DFT results

crystal; space group; system; functional; result
HfZrNi2Ge4; P4mm, No. 99; Pt-for-Ni substitution, 1 in 8; DFT-r2SCAN; "a 3.805 Å; unit-cell parameter c 8.927 Å; average bond length at the dopant site (12 nearest neighbors) 2.718 Å; per-atom volume change ΔV/V0 1.114 %"
Hf3TiIn; Cmcm, No. 63; -; DFT-r2SCAN; "a 4.153 Å; unit-cell edge length b 22.96 Å; unit-cell parameter c 4.402 Å"
MgGa6Al; P4/mmm; -; DFT-r2SCAN; "a 4.177 Å; unit-cell parameter c 8.013 Å"
GdS2; P2_1/c, No. 14; Bi-for-S substitution (next to 5 Gd), 1 in 16; DFT-PBEsol; "a 7.931 Å; unit-cell edge length b 3.941 Å; unit-cell parameter c 7.849 Å; average bond length at the dopant site (5 nearest neighbors) 3.035 Å; per-atom volume change ΔV/V0 3.583 %"
Y3Zn; P4/mmm, No. 123; -; DFT-r2SCAN; "a 3.577 Å; unit-cell parameter c 8.834 Å"
Fe2B2O5; P-1; Si substituting for B (site 1 of 2), 1 in 8; DFT-PBEsol; "a 3.023 Å; unit-cell edge length b 6.613 Å; unit-cell parameter c 8.918 Å; average bond length at the dopant site (3 nearest neighbors) 1.602 Å; per-atom volume change ΔV/V0 2.108 %"
BaSr7Ti8O24; Pm-3m, No. 221; -; DFT-r2SCAN; a 7.848 Å
InAl3P2As2; P-4m2, No. 115; -; DFT-r2SCAN; "a 4.013 Å; unit-cell parameter c 11.38 Å"
Mg14InSn; P4/mmm; -; DFT-r2SCAN; "a 6.309 Å; unit-cell parameter c 9.062 Å"
Be3Nb; R-3m, No. 166; Hf-for-Nb substitution (16-fold site), 1 in 12; DFT-r2SCAN; "a 4.573 Å; unit-cell parameter c 21.05 Å; average bond length at the dopant site (16 nearest neighbors) 2.739 Å; per-atom volume change ΔV/V0 0.736 %"
W4Mo3C7; P-6m2, No. 187; -; DFT-r2SCAN; "a 2.912 Å; unit-cell parameter c 19.80 Å"
Al2BP2As; I-4m2; -; DFT-r2SCAN; "a 3.657 Å; unit-cell parameter c 16.25 Å; mass per unit volume 3.081 g cm⁻³; average nearest-neighbor distance ⟨dNN⟩ 2.238 Å; smallest interatomic separation 2.122 Å"